First-principles data

AsIn₅P₂Sb₂ (space group Imm2)
functional: GGA-PBEsol
isotropic shear modulus μ (Hill approximation): 25.55 GPa
VRH-averaged elastic modulus E: 66.02 GPa
Voigt-Reuss-Hill Poisson ratio ν_VRH: 0.292
Vickers hardness HV from an empirical formula: 3.857 GPa
polycrystalline longitudinal elastic wave velocity vl: 4.013 km/s
transverse sound velocity vt of the polycrystalline aggregate: 2.175 km/s

Nb₂Ru intermetallic, (001) film, thickness ≈ 10 Å
functional: PBEsol+SOC
DOS near EF (about ±0.2 eV): 1.497 states/eV per atom

Ca₃Pd₂Ag₇ intermetallic (space group C2/m), neutral Pd vacancy defect (VPd), 36-atom supercell, referenced to the pure elements
functional: GGA-PBEsol
formation enthalpy: 1.06 eV

wurtz-kesterite Ag₂FeS₄Si, substitutional Bi on the Si site (BiSi), substitution level 1/4
functional: mBEEF
calculated largest eigenvalue gap in the neighborhood of the Fermi level: 0.221 eV
calculated occupied-unoccupied gap: 0.221 eV

C₂HfN₃Ti₄ (space group C2/m), neutral N vacancy defect (VN) (next to 2 Hf and 4 Ti), 30-atom supercell, referenced to the pure elements
functional: GGA-PBEsol
formation enthalpy: 2.91 eV

wurtzite-stannite CdCu₂Se₄Si, substitutional O on the Se site (OSe) (site 2 of 3), substitution level 1/16
functional: GGA-PBEsol
energy of substitution: -1.40 eV

ClCu₄I₃ (space group P4̄3m), neutral I vacancy defect (VI), 32-atom supercell, referenced to the pure elements
functional: PET-OMAD-S (machine-learned potential)
formation enthalpy: 1.91 eV

NbSeTe (space group R3m), sheet, 2L
functional: MS-B86bl
remark: doubtful
E_vac − EF: 5.23 eV

Mg3La3Pd2In (space group P-62m), (10-10) surface, 6.5 Å film
functional: GGA-PBEsol
calculated energy gap: 0.00 eV

RuNi₅Al₆ intermetallic (space group Cmmm), (010) slab, film 18.4 angstroms in thickness
functional: r²SCAN
specific surface energy: 1.84 J/m²

Co₂NiAl₃ intermetallic (space group P3m1)
functional: PET-OMat-S (machine-learned potential)
formation energy from the elements: -0.19 eV/atom

C₂Ge₆Si₇Sn (space group Imm2)
functional: BEEF-vdW
DOS near EF (about ±0.4 eV): 0.182 states/eV per atom

Cs2Mg2Zn6AsP5 (space group Fmm2)
functional: r²SCAN
calculated energy gap: 0.86 eV

Zr3Ta5C8 (space group C2/m), neutral Ta vacancy (site 3 of 3), 48-atom cell
functional: LDA (VWN)
DOS near EF (about ±0.4 eV): 0.294 states/eV per atom

scheelite-type zirconium germanate
functional: GW (G0W0 from r²SCAN)
calculated largest eigenvalue gap in the neighborhood of the Fermi level: 6.016 eV
calculated occupied-unoccupied gap: 6.016 eV

AlB₂NSb₂ (space group Cm)
functional: LDA
remark: doubtful: the average over energy may be far from the value at the Fermi level itself, and can even change the other way
DOS near EF (about ±0.4 eV): 0.101 states/eV per atom